Crystal	Space group	Theory	Result
YRuGa3	Pm-3m, cubic	r2SCAN meta-GGA	crystallographic density D_x 7.62 g/cm³; signed distance to the hull of all other phases (positive above) 11 meV per atom; cohesive energy E_c 4.42 eV atom⁻¹; N(E_F) 0.34 per eV per atom
Rb2HgSnS4	C2, monoclinic	r²SCAN+rVV10	crystallographic density D_x 4.44 g/cm³; signed distance to the hull of all other phases (positive above) 2 meV per atom; cohesive energy E_c 3.17 eV atom⁻¹